DFT results

Formula, Space group, Case, Theory, Result
Rh₂Sb, Pnma, -, DFT (r2SCAN), root mean square Fermi velocity 2.50 10⁵ m/s; Drude plasma frequency for E ∥ a 2.13 eV; b-axis plasma frequency 2.44 eV; c-axis plasma frequency 2.74 eV
LaSbSiO6, P-6c2, -, hybrid DFT (HSE06), net magnetization 0.00 Bohr magnetons per atom
Ag₂BeSiO₄, Pc, -, hybrid DFT (HSE06), "electron density-of-states effective mass (HSE06) 0.44 m_e; electron Fermi-surface complexity factor calculated with the HSE06 hybrid functional 1; me* (HSE06, lightest direction) 0.38 m_e; me* (HSE06, heaviest direction) 0.51 m_e; assured electron complexity factor (HSE06) 1; assured m*_DOS,e (HSE06) 0.44 m_e"
FeOCl-type zirconium nitride iodide, -, "temperature: 300, bands: hse06, carriers: electrons, doping: 18", r2SCAN's bands fitted to HSE06's (without spin-orbit coupling), HSE06 bandgap used in the calculation 2.16 eV
Ti₃Si₂N₆ (0001), P3̄m1, -, DFT (r2SCAN), surface formation energy 0.03 J m⁻²
Mg₁₈O₁₇(O₂), P3̄m1, -, hybrid DFT (HSE06), enthalpy of formation -2.70 eV atom⁻¹
KZr₂Ni₂Bi₂Sb, P3m1, temperature: 300, "Boltzmann equation in PET-MAD, on a structure that the potential relaxed and DFT didn't", "average phonon thermal conductivity at 300 K from Boltzmann transport with an ML potential 2.69 W m⁻¹ K⁻¹; largest principal value of the lattice thermal conductivity tensor at 300 K (machine learning interatomic potential, phonon BTE) 3.66 W m⁻¹ K⁻¹; lattice thermal conductivity along the least conductive direction at 300 K (BTE, machine-learned potential) 0.74 W m⁻¹ K⁻¹; κL anisotropy (max/min) at 300 K from the phonon BTE with an ML potential 4.94; isotropic average of κl at 300 K in the absence of isotopic disorder (MLFF-based Boltzmann transport calculation) 2.71 W m⁻¹ K⁻¹; MLIP-BTE average phonon linewidth normalized by frequency at 300 K 1.20 %"
Hg₃UO₆, R3̄, temperature: 300, hybrid DFT (HSE06), "κL,c (300 K, BTE, HSE06) 0.95 W m⁻¹ K⁻¹"